DFT results

Crystal, Symmetry, Functional, Remark, Net moment [μB per atom]
BBa2CuO5, P2_1, DFT (r2SCAN), -, 0.00
PdSb3V3, C2/m, r2SCAN+rVV10, -, 0.15
Al2B6Mn, R-3m, DFT (r2SCAN), -, 0.00
MgZrV2Ge2, I4mm, DFT (PBEsol), -, 0.00
As2AuHgNaSr, P3m1, r2SCAN+rVV10, -, 0.00
NO4Ta3, P-1, DFT (r2SCAN), the magnetic order is undecided, 0.02
MgO, F-43m, DFT (r2SCAN), -, 0.00
Li7Mn20O40, Cm, r2SCAN+U, the magnetic order is undecided, 0.16